## hydrogenated amorphous silicon carbide (SiC:H) with 42% H (modelled as Si40C44H60), one H2 molecule
r2SCAN on r2SCAN+rVV10 geometries results
remark: not checked against measurements; the glass is a bond-switching model
E(host + gas) − E(host) − E(free gas) at the most stable site (median of 5 cells): 0.00 eV

## Al₃Ni₅ (Cmmm), with b the longer of the a and b axes
TASK results
remark: not checked against measurements
ρλ along the a axis at constant λ: 11.0 ×10⁻¹⁶ Ω m²
product of bulk resistivity and electron mean free path for current along b, with constant mean free path: 17.9 ×10⁻¹⁶ Ω m²
resistivity–mean free path product for transport along c, constant-λ approximation: 10.9 ×10⁻¹⁶ Ω m²
product of bulk resistivity and electron mean free path, averaged over current directions, with constant mean free path: 12.6 ×10⁻¹⁶ Ω m²

## first transition state in the aqueous cleavage of the Si-H bond of Si(GeH3)(OH)2-H (a cluster model of SiGe) by HF, 3 further explicit waters, etchant at 1 mol/L, associative path; at this point: Si-F forms and 2 H transfers
B3LYP-D4/C-PCM results
Si–H(leaving group) distance: 1.482 angstrom
magnitude of the imaginary frequency ν‡: 501 cm⁻¹
incipient Si–F bond length: 1.903 angstrom
forming bond–leaving group bond angle: 84 °

## gas-phase reaction MoOCl → MoCl + O
ωB97M(2)//PBE0-D3(BJ) results
remark: not checked against measurements
enthalpy change for the reaction at 298 K: 633.6 kJ mol⁻¹

## AlCl3 adsorbed on bare rutile SnO2(110), coverage 0.78 per nm², intact
RPA+rSE@PBEsol//r2SCAN+rVV10 results
remark: not checked against measurements; partly dissociated, with a bond stretched by over 18%; depends on the slab's thickness; counts from the monomer, though the vapour can be largely dimers
ΔE_ads (negative means binding): -3.08 eV

## amorphous Si4O5N2, one H2O molecule, at one cell's bottleneck, in a ring of 9 Si, 2 N and 7 O atoms, centred 2.12 Å from the nearest atom of the undisturbed glass, closest contact O to Si 2.03 Å, at the transition state
r2SCAN+rVV10 results
remark: a learned potential made the glass; for the intact gas, which may also react with the glass; a lower path may be missing; the top is approximate, as no saddle converged
net Bader charge on the molecule: 0.02 e
maximum bond length in the molecule: 0.969 angstrom
largest shift in position of a host atom: 0.31 angstrom
E_strain (glass): 1.15 eV

## vacuum-separated HfO₂ (001) slab containing 8 cation planes and constructed from the non-centrosymmetric orthorhombic structure (space group Pca2_1), polar along c, 2 O removed from each face per 26 Å² cell and 2 F added per O removed, polarity labels refer to the as-cut slab
r2SCAN+rVV10 results
remark: not checked against measurements; the film left that phase as it relaxed, and what it became depends on the search
mean Bader charge of the cations in cation layer 1 from the face the polarization points toward: 2.75 e
mean Bader charge of the cations in cation layer 2 from the face the polarization points toward: 2.65 e
mean Bader charge of the cations in cation layer 3 from the face the polarization points toward: 2.65 e
mean Bader charge of the cations in cation layer 4 from the face the polarization points toward: 2.65 e
mean Bader charge of the cations in cation layer 5 from the face the polarization points toward: 2.65 e
mean Bader charge of the cations in cation layer 6 from the face the polarization points toward: 2.65 e

## glassy Ta₂O₅, one He atom, bottleneck geometry for a single cell: centre to nearest atom of the empty glass 1.88 Å, ring composition 5 Ta and 5 O, shortest guest–glass separation He···O 2.15 Å
rev-vdW-DF2 on r2SCAN+rVV10 geometries results
remark: not checked against measurements; a learned potential made the glass
E_a for permeation (highest transition state on the easiest route through the glass vs. the free gas): 0.79 eV
diffusion energy barrier ΔE_diff (top of the easiest pathway through the glass, with the lowest-energy site as zero): 0.76 eV

## a-InGaZnO₄ (cooling rate 270 K/ps), O atom (bonded to 1 In, 1 Ga and 1 Zn; to 2 In, 1 Ga and 1 Zn without the defect; 2.33 Å from the defect) at an O vacancy holding two H (charge +2; as one H on metal and a hydroxyl; the missing O was bonded to 2 In and 2 Zn; nearest metals Zn at 1.7 Å, Zn at 1.9 Å, In at 2.9 Å, In at 3.4 Å and Ga at 3.5 Å)
LAK on r2SCAN geometries results
remark: such values missed their lab check; a learned potential made the glass; includes a lasting rearrangement of the glass
¹⁷O quadrupole coupling C_Q (eQV_zz/h): 3.69 MHz

## reaction Si2* → 2 Si* on Si-terminated tetragonal MoSi2(112)
rev-vdW-DF2 results
remark: this method missed its lab check; the surface itself rearranges; the saddle has no imaginary mode on a rigid slab
intrinsic activation energy of the surface step, from the adsorbed reactant: 0.22 eV

## fourth transition state in the aqueous cleavage of the Si-O bond of Si(OH)F2-OSi(OH)3 (a cluster model of SiO2) by water (helped by H3PO4), 3 further explicit waters, etchant at 1 mol/L, associative path; at this point: Si-O breaks
ωB97M-V/SMD//B3LYP-D4 results
Wiberg bond order (WBO) of the silicon–oxygen bond to the leaving group: 0.21
IAO atomic charge at the Si centre: 2.02 e
IAO atomic charge on the departing O atom: -0.88 e

## Ru2Si (Pnma), off-center C on Si's site
LAK + defect scattering theory results
remark: not checked against measurements
isotropic average of the dilute-limit defect resistivity per at.%: 22.4 μΩ cm per at.%